crystal	space group	system	method	remark	result
GaInO4Zn	P2/m	sulfur incorporated on the oxygen sublattice, ordered-cation cell, O site, neighbours 2 Ga + 2 Zn, d_avg = 2.03 Å, M = 0 μB (q = +2), M = 1 μB (q = +1), metastable at q = +2	r2SCAN	one charge is never the lowest (negative U); one charge would lose its carrier to a band; one vibration describes it poorly; such values missed their lab check	1D effective phonon energy ħΩ, charge +2, +2/+1 CCD 31 meV; 1D effective phonon energy ħΩ, charge +1, +2/+1 CCD 21 meV
monoclinic HfO2	P2_1/c	manganese incorporated on the hafnium sublattice, N↑ − N↓ equivalent to 5 μB at q = +2 and 4 μB at q = +1	DD-r2SCAN	the spin is unsure; such values missed their lab check	1D effective phonon energy ħΩ, charge +2, +2/+1 CCD 25 meV; reorganisation energy λ for q = +1, starting at the q = +2 equilibrium geometry 1.13 eV; Huang–Rhys factor in charge state +1, starting from the geometry of charge state +2 36; 1D effective phonon energy ħΩ, charge +1, +2/+1 CCD 26 meV; free-to-bound emission linewidth at 0 K (electron capture in charge state +2) 0.48 eV